Simulation summary

| formula | symmetry | case | functional | remark | conduction band minimum below the vacuum level [eV] |
|---|---|---|---|---|---|
| rhombohedral Al2As5In3 | R3m, no. 160 | (11-20)-oriented surface, 6.3 Å thick film | GGA-PBEsol | - | 4.77 |
| GaAlB2N4 | P3m1 | (11-20) surface, 4.3 Å film | PBE0@PBE | - | 2.64 |
| Janus SSeSn | P3m1, no. 156 | two-dimensional crystal, 2-layer stack | HSE06@PBE | doubtful | 4.85 |
| BaO2Sr | - | (11-20) thin film, approximately 8 Å thick, {110} in cubic notation | GGA-PBEsol | - | 1.18 |
| hexagonal-diamond germanium | P63/mmc, no. 194 | (0001)-oriented surface, 13.4 Å thick hydrogen-passivated film | HSE | - | 4.03 |
| monoclinic MgO2Sn | P21/m, no. 11 | (010)-oriented surface, 5.3 Å thick film | PBE+D3(BJ) | - | 2.92 |
| monoclinic Br2CdCl2Mg | Cm, no. 8 | two-dimensional crystal, 3-layer stack | r2SCAN+rVV10 | doubtful | 3.54 |
| rhombohedral AsIn5P4 | R3m, no. 160 | (11-20)-oriented surface, 6.4 Å thick film | r²SCAN | - | 4.47 |
| monoclinic MoTe4W | Cm, no. 8 | two-dimensional crystal, 3-layer stack | r²SCAN | doubtful | 3.88 |
| orthorhombic BiLiSeTe | Pmn21, no. 31 | (100)-oriented surface, 6.7 Å thick film | LDA | - | 4.49 |
| WMoS2Se2 | Cm | sheet, 1 layer | optB88-vdW | doubtful | 3.65 |
| WMo2S6 | Cm | sheet, 3 layers | optB88-vdW | doubtful | 4.42 |
| Ga2AlP3 | Imm2 | (100) surface, 3.9 Å film | GGA-PBE | - | 3.63 |
| tetragonal AlGaN2 | P4/mmm, no. 123 | (110)-oriented surface, 4.1 Å thick film | HSE06@PBE | - | 3.02 |
| α-PbF2 | Pnma | (001) surface, 7.8 Å film | GGA-PBE | - | 2.20 |
| orthorhombic silver(III) oxide (Ag2O3) | Fdd2, no. 43 | (010)-oriented surface, 12.9 Å thick film | r2SCANh+D4 | doubtful: the step to a band edge, which was taken from another method's bands, may not hold here | 6.34 |
| trigonal AlGa5N6 | P31m, no. 157 | (10-10)-oriented surface, 14.3 Å thick film | vdW-DF-C09 | - | 3.83 |
| B4 magnesium selenide | - | (11-20)-oriented surface, 10.5 Å thick film | HSE06@PBE | - | 3.15 |
| trigonal AlGaPSb | P3m1, no. 156 | (11-20)-oriented surface, 6.1 Å thick film | GGA-PBEsol | - | 4.68 |
| hexagonal AsHgK | P63/mmc, no. 194 | (11-20)-oriented surface, 4.5 Å thick film | GGA-PBEsol | - | 1.68 |
| trigonal SeTe2Zn3 | P3m1, no. 156 | (11-20)-oriented surface, 8.5 Å thick film | RPBE+D3 | - | 3.41 |
| trigonal As3GaIn2 | P3m1, no. 156 | (11-20)-oriented surface, 8.4 Å thick film | r²SCAN | - | 3.87 |
| Ge4SSe3 | - | neutral Se-site vacancy (V(Se)) (site 2 of 3) in a sheet, 32-atom supercell | LDA | - | 3.84 |
| monoclinic zirconium titanate (ZrTiO4) | C2/m, no. 12 | (100)-oriented surface, 10.1 Å thick film | GGA-PBEsol | - | 4.04 |